First-principles data

Formula  Space group  Theory  Maximum atom-resolved spin moment [Bohr magnetons]
F6LiMnZn  P321  PBE+U  3.850
AsBiFe2O6  Cmc21  r2SCAN meta-GGA  3.620